{"formula": "ordered Hf5Zn2Al0.5Ga0.5", "sg": "Cmmm", "xc": "LDA", "calculated VBM–CBM gap [eV]": 0.00}